Calculated properties

PtP2 (R-3m, #166) / r2SCAN+D4 / calculated density 8.28 g/cc / ΔE vs. competing phases 282 meV per atom / DOS at E_F 0.10 per eV per atom [lab value: PtP2 (Pa-3): density = 9.01 g/cm³ (298 K)]
Ba6PdPt2 (P-3m1, #164) / r2SCAN+rVV10 / calculated density 5.48 g/cc / ΔE vs. competing phases 3 meV per atom / cohesion energy 3.92 eV per atom / DOS at E_F 0.43 per eV per atom
GaAl3S6 (P1, #1) / DFT-r2SCAN / calculated density 2.60 g/cc / ΔE vs. competing phases 5 meV per atom / cohesion energy 4.27 eV per atom
Bi3Os2ReO11 (Pnnn, #48) / DFT-r2SCAN / calculated density 11.08 g/cc / ΔE vs. competing phases 41 meV per atom / cohesion energy 4.97 eV per atom / DOS at E_F 0.09 per eV per atom
Ni3Be5 (Im-3m) / DFT-r2SCAN / calculated density 5.37 g/cc / ΔE vs. competing phases 35 meV per atom / cohesion energy 4.46 eV per atom / DOS at E_F 0.40 per eV per atom
KBa2SrTi2Ta2O12 (R-3m) / DFT-r2SCAN / calculated density 6.78 g/cc / ΔE vs. competing phases 3 meV per atom / cohesion energy 6.57 eV per atom / DOS at E_F 0.12 per eV per atom
AgO (C2/m) / DFT-r2SCAN / calculated density 7.72 g/cc / cohesion energy 2.99 eV per atom / DOS at E_F 0.203 per eV per atom [lab value: AgO (P21/c): density = 7.483 g/cm³ (298 K)]
AlBN2 (I-42d, #122) / DFT-r2SCAN / calculated density 3.43 g/cc / ΔE vs. competing phases 282 meV per atom / cohesion energy 6.06 eV per atom
TiSnWO6 (P21/c, #14) / DFT-r2SCAN / calculated density 6.73 g/cc / ΔE vs. competing phases 13 meV per atom / cohesion energy 6.11 eV per atom
CoMn3N4 (C2/m, #12) / DFT-r2SCAN / calculated density 6.61 g/cc / ΔE vs. competing phases 54 meV per atom / cohesion energy 4.58 eV per atom / DOS at E_F 0.25 per eV per atom
Fe3Al2Si3 (P-4n2, #118) / DFT-r2SCAN / calculated density 5.21 g/cc / ΔE vs. competing phases 127 meV per atom / cohesion energy 4.56 eV per atom
WO2 (P42/mnm) / r2SCAN+U / calculated density 10.23 g/cc / ΔE vs. competing phases -7 meV per atom / DOS at E_F 0.05 per eV per atom [lab value: WO2 (monoclinic, P21/c): density = 10.82 g/cm³ (X-ray density)]